Computed values

| Compound | Symmetry | Case | Theory | Remark | Result |
|---|---|---|---|---|---|
| Zr6AlAs2 | P-62m | - | LDA | - | electronic DOS in a window of about ±0.4 eV centered on the Fermi energy 0.591 states/eV per atom |
| Sc2IrAg | Fm-3m | neutral Sc vacancy, 32-atom supercell | r2SCAN | - | electronic DOS in a window of about ±0.4 eV centered on the Fermi energy 0.575 states/eV per atom |
| La3YIn4 | P4/mmm | neutral In-on-La antisite (8-fold site), 32-atom supercell | PBEsol | - | electronic DOS in a window of about ±0.4 eV centered on the Fermi energy 0.766 states/eV per atom |
| Mo3Cr | Pm-3n | - | HSE06 | - | electronic DOS in a window of about ±0.4 eV centered on the Fermi energy 0.449 states/eV per atom |
| HfZrAg | I4mm | - | r2SCAN | - | electronic DOS in a window of about ±0.4 eV centered on the Fermi energy 0.518 states/eV per atom |
| Mg2ZrPt3 | P4/mmm | neutral Pt vacancy (next to 4 Mg, 4 Pt and 4 Zr), 24-atom supercell | WC | - | electronic DOS in a window of about ±0.4 eV centered on the Fermi energy 0.537 states/eV per atom |
| Sr2PtZn3Ga4 | C222 | Al substitutional on Zn (5-fold site), site fraction 1/9 | PBEsol | - | electronic DOS in a window of about ±0.4 eV centered on the Fermi energy 0.426 states/eV per atom |
| Pd3Cd4 | Immm | - | r2SCAN | - | electronic DOS in a window of about ±0.4 eV centered on the Fermi energy 0.303 states/eV per atom |
| Cu6SnO8 | Fm-3m | - | BEEF-vdW | - | electronic DOS in a window of about ±0.4 eV centered on the Fermi energy 0.442 states/eV per atom |
| TaMoS3Te | Pm | - | r2SCAN+rVV10 | - | electronic DOS in a window of about ±0.4 eV centered on the Fermi energy 0.324 states/eV per atom |
| Pt9Sn2Bi | P4/mmm | neutral Sn vacancy, 24-atom cell | optPBE-vdW | - | electronic DOS in a window of about ±0.4 eV centered on the Fermi energy 0.564 states/eV per atom |
| Ca2Pd4AgSb3 | P-4m2 | In substitutional on Pd (site 1 of 3), In doping level: 25% | vdW-DF3-opt1 | - | electronic DOS in a window of about ±0.4 eV centered on the Fermi energy 0.356 states/eV per atom |
| LaRuGe3 | I4mm | Si substitutional on Ge (5-fold site), site fraction 1/15 | HSE06 | - | electronic DOS in a window of about ±0.4 eV centered on the Fermi energy 0.300 states/eV per atom |
| AuCu2 | P63/mmc | neutral C interstitial, 36-atom cell | HSE06 | - | electronic DOS in a window of about ±0.4 eV centered on the Fermi energy 0.236 states/eV per atom |
| BaRhCoSn2 | P4/nmm | - | HISS | - | electronic DOS in a window of about ±0.4 eV centered on the Fermi energy 0.513 states/eV per atom |
| SrMg2Pt | R3m | Fe substituting for Pt, 1 in 8 | PBEsol | - | electronic DOS in a window of about ±0.4 eV centered on the Fermi energy 0.641 states/eV per atom; near-EF spin polarization -11.97 %; net spin magnetisation per cell 1.994 μ_B; maximum atom-resolved spin moment 2.413 μ_B |
| Co2Pt6Ni | Fmmm | - | r2SCAN | - | electronic DOS in a window of about ±0.4 eV centered on the Fermi energy 0.810 states/eV per atom; near-EF spin polarization -50.54 %; maximum atom-resolved spin moment 2.266 μ_B |
| VMo4 | R-3m | - | PBEsol | - | electronic DOS in a window of about ±0.4 eV centered on the Fermi energy 0.566 states/eV per atom |
| GeSiCSn | Cm | Ga substitutional on Si (site 3 of 3), Ga doping level: 8.33% | r2SCAN | - | electronic DOS in a window of about ±0.4 eV centered on the Fermi energy 0.092 states/eV per atom |
| TiNb7Al4C4 | P3m1 | Mo substituting for Nb (site 3 of 7), 3.57% Mo | MVS | - | electronic DOS in a window of about ±0.4 eV centered on the Fermi energy 0.343 states/eV per atom |
| MgRh3Zn2O8 | R-3m | neutral Rh vacancy, 28-atom supercell | PBEsol | - | electronic DOS in a window of about ±0.4 eV centered on the Fermi energy 0.569 states/eV per atom |
| Mg4LaY | F-43m | Ag substitutional on Mg, site fraction 1/32 | PBEsol | - | electronic DOS in a window of about ±0.4 eV centered on the Fermi energy 1.034 states/eV per atom |
| Ti4GeN2 | Cmcm | Zr substitutional on Ti (14-fold site), site fraction 1/24 | r2SCAN+SOC | - | electronic DOS in a window of about ±0.4 eV centered on the Fermi energy 0.473 states/eV per atom |
| Mg2ScTi3S8 | R-3m | neutral Ti vacancy, 28-atom supercell | HSE03 | - | electronic DOS in a window of about ±0.4 eV centered on the Fermi energy 0.216 states/eV per atom |
| CaCu2Si | P63/mmc | Ag substituting for Cu, 1 in 16 | HSE06 | doubtful | electronic DOS in a window of about ±0.4 eV centered on the Fermi energy 0.246 states/eV per atom |
| Ti3TaC | C2/m | neutral Ti vacancy (13-fold site), 30-atom supercell | PBEsol | - | electronic DOS in a window of about ±0.4 eV centered on the Fermi energy 0.965 states/eV per atom |
| Nb2WSe2Te4 | P3m1 | neutral Se vacancy (site 2 of 2), 36-atom supercell | r2SCAN+rVV10 | - | electronic DOS in a window of about ±0.4 eV centered on the Fermi energy 0.662 states/eV per atom |
| AuCu4Mg3Zn | Fmm2 | - | WC | - | electronic DOS in a window of about ±0.4 eV centered on the Fermi energy 0.288 states/eV per atom |
| Hf2WIrO8 | Cmm2 | neutral Hf vacancy (site 2 of 2), 24-atom cell | r2SCAN | - | electronic DOS in a window of about ±0.4 eV centered on the Fermi energy 0.421 states/eV per atom |
| AuIn2 | Fm-3m | - | HSE12 | - | electronic DOS in a window of about ±0.4 eV centered on the Fermi energy 0.262 states/eV per atom |
| Hf4TaSe10 | P-3m1 | - | HSE12s | - | electronic DOS in a window of about ±0.4 eV centered on the Fermi energy 0.186 states/eV per atom |
| CaRu4Sn6 | I-42m | - | r2SCAN | - | electronic DOS in a window of about ±0.4 eV centered on the Fermi energy 0.641 states/eV per atom |